{"compound": "YBiO2Te", "space_group": "I4mm", "method": "DFT (r2SCAN)", "CBM effective mass [m_e]": 0.21}
{"compound": "ordered ZnS0.75Se0.25", "space_group": "P3m1", "method": "DFT-PBEsol", "atomic volume [Å³ per atom]": 20}
{"compound": "Ge2PBr", "system": "nanosheet", "method": "HSE03", "electron affinity [eV]": 4.1}
{"compound": "ordered W0.5Mo0.5Se2", "space_group": "P21/m", "system": "+1.2% uniaxial strain along [100]", "method": "SevenNet-l3i5+D3(BJ) (machine-learned potential)", "total energy per atom referenced to zero strain [meV per atom]": 0.752, "stress along the uniaxial loading direction (positive for tension) [GPa]": 0.986}
{"compound": "ordered GeS0.25Se0.75", "space_group": "Pm", "system": "at 4 GPa", "method": "hybrid DFT (HSE06)", "computed direct gap Eg,dir [eV]": 1.347}
{"compound": "Co3NiSi4", "space_group": "R3", "system": "+1.5% uniaxial strain along [1-100]", "method": "DFT-PBE", "length of lattice vector c [Å]": 7.697, "density ρ [g/cm3]": 6.528, "mean NN distance [Å]": 2.329, "shortest Si–neighbor distance in the first coordination shell [Å]": 2.316, "d_max from Si to its first coordination shell [Å]": 2.796, "mean transverse strain ε_trans [%]": -0.411}
{"compound": "LiAlZr2O6", "space_group": "Pmm2", "method": "SevenNet-l3i5 (machine-learned potential)", "formation energy [eV atom⁻¹]": -2.8}
{"compound": "ordered W0.125Mo0.875N", "space_group": "Cm", "system": "at 3 GPa", "method": "DFT-PBE", "near-Fermi-level density of states (DOS, window half-width ≈ 0.4 eV) [states/eV per atom]": 0.401}
{"compound": "ordered Mg0.125Cd0.5Zn0.375O", "space_group": "Pm", "system": "+2.4% uniaxial strain along [001]", "method": "DFT (LDA)", "CBM effective mass [m_e]": 0.09}
{"compound": "NaInH4", "space_group": "R-3m", "method": "PBEsol+D3(BJ)", "formation energy [eV atom⁻¹]": 0.2}
{"compound": "ScCoGa5", "space_group": "P4/mmm", "method": "DFT (r2SCAN)", "near-Fermi-level density of states (DOS, window half-width ≈ 0.2 eV) [states/eV per atom]": 0.278}
{"compound": "YScGaN3", "space_group": "Imm2", "method": "DFT (r2SCAN)", "atomic volume [Å³ per atom]": 12}
{"compound": "ZrSnSe4", "system": "nanosheet, +2.4% uniaxial strain in its plane, at right angles to a shortest lattice vector", "method": "RPBE", "E_vac − EF [eV]": 5.9}
{"compound": "NbFe6Pb6", "space_group": "P6/mmm", "method": "vdW-DF-cx", "near-Fermi-level density of states (DOS, window half-width ≈ 0.4 eV) [states/eV per atom]": 0.817, "spin polarisation of the electronic states near the Fermi level [%]": -38.42, "maximum local spin moment [Bohr magnetons]": 2.444}
{"compound": "HfGeO4", "space_group": "I41/a", "system": "at 5 GPa", "method": "optB88-vdW", "computed direct gap Eg,dir [eV]": 4.660}
{"compound": "PbSnS2", "space_group": "Cm", "method": "rev-vdW-DF2", "E − E(C2/m) [meV per atom]": -0.09}
{"compound": "Sn3Se2Te", "space_group": "P-3m1", "method": "DFT-PBE", "formation energy [eV atom⁻¹]": -0.4}
{"compound": "Ti3SeS2", "space_group": "P-6m2", "method": "rSCAN", "remark": "doubtful: it includes the strain energy of another functional's geometry", "formation energy [eV atom⁻¹]": -1.5}
{"compound": "Sr6MnNb2O12", "space_group": "C2/m", "method": "PBE+U", "atomic volume [Å³ per atom]": 15}
{"compound": "NaAuC2N2", "space_group": "R-3", "method": "DFT-PBEsol", "atomic volume [Å³ per atom]": 17}
{"compound": "ordered Sn0.9Si0.1", "space_group": "R3m", "method": "DFT-PBE", "remark": "doubtful", "near-Fermi-level density of states (DOS, window half-width ≈ 0.2 eV) [states/eV per atom]": 0.062}
{"compound": "NiCu2Al3", "space_group": "Fmm2", "method": "DFT-PBEsol", "formation energy [eV atom⁻¹]": -0.2}
{"compound": "ZrTi3Si2Ge2", "space_group": "Pm", "method": "DFT (r2SCAN)", "near-Fermi-level density of states (DOS, window half-width ≈ 0.2 eV) [states/eV per atom]": 0.362}
{"compound": "Janus SnSSe", "space_group": "P3m1", "method": "PBE+D3(BJ)", "remark": "without LO-TO splitting", "ω_max(Γ) [cm⁻¹]": 308}